First-principles data

Lu2IClBr4 in #1, on the lattice of In2IClBr4 / r2SCANh+SOC / computed bandgap energy 4.29 eV
La3Y3Zn3AlSn2 in Imm2, on the lattice of La3Y3Zn3AlGa2 / r2SCAN meta-GGA / lowest optical phonon frequency at Γ (imaginary shown as negative) 35.23 1/cm
TiAu4Zn3 in P4/mmm / DFT (PBEsol) / C33 148.2 GPa / C44 60.25 GPa / ν_H 0.419 / longitudinal wave speed c_L in a polycrystal 3.614 km/s / isotropic aggregate V_S 1.353 km/s / Debye temperature from elastic wave velocities 182.6 K
ordered CaS0.75Se0.25 in #123, at 1 GPa / DFT (PBEsol) (remark: without LO-TO splitting) / top zone-centre optical mode 283 1/cm
ordered Sn0.25Si0.25Ge0.5 in #25 / r2SCAN meta-GGA / average volume per atom 24.9 Å3/atom
Ru2PtCuAl2 in #5 / HSE03+SOC / near-Fermi-level density of states (DOS, window half-width ≈ 0.2 eV) 0.388 states/eV per atom
CsTlTiCl5Br in #44 / r2SCANh / computed minimum direct band gap 2.901 eV
Sc3NiCu2 in #65, +1.5% biaxial strain in the (001) plane / r2SCAN meta-GGA / lowest optical phonon frequency at Γ (imaginary shown as negative) 40.98 1/cm
SrTiPd2Al in #119, on the lattice of SrScPd2Al / MS1 / near-Fermi-level density of states (DOS, window half-width ≈ 0.2 eV) 1.147 states/eV per atom
ferroelectric sodium nitrite / HSE06 hybrid DFT / formation energy from the elements -0.88 eV per atom; vs experiment: formation enthalpy = -0.9294 eV/atom (298 K)
Sr2TiPtO6 in #87 / SCAN+rVV10 (remark: doubtful) / electron band mass 0.40 m_e
Al5P2AsSb2 in #119 / PET-MAD-S 1.6 (machine-learned potential) / polycrystalline shear modulus in the Voigt-Reuss-Hill approximation 36.87 GPa / polycrystalline Young's modulus (Hill) 92.86 GPa / C11 118.0 GPa / C12 26.92 GPa / C13 47.47 GPa / C33 98.66 GPa
Ni5Ag3 in #65 / PBEsol+SOC / net magnetization 0.27 μ_B/atom
CaLaPdZn in #38 / DFT (PBEsol) / lowest optical phonon frequency at Γ (imaginary shown as negative) 76.39 1/cm / λ_ep 0.641 / electronic mean free path at T = 300 K 4.183 nm
InGaBAlP4 in #6 / vdW-DF2 / average volume per atom 21.3 Å3/atom
MnRh2Al3 in #123, +1.5% biaxial strain in the (001) plane, other dimensions held / DFT-LDA / net magnetization 0.24 μ_B/atom